DFT results

With HSE06, on r2SCAN's cells, we obtain for CaMgCu$_2$As$_2$ (space group P2$_1$/m, #11) a HSE06 bandgap pressure coefficient dE_g/dP of -18.3 meV per GPa and a HSE06 bandgap deformation potential dE_g/dlnV of 1.36 eV.

With HSE06, on r2SCAN+rVV10's cells, we obtain for Cs$_2$ErInBr$_6$ (space group Fm-3m, #225) (remark: 4f levels left out) a HSE06 bandgap pressure coefficient dE_g/dP of -286.1 meV per GPa and a derivative of the HSE06 energy gap with respect to the logarithm of the volume of 5.45 eV.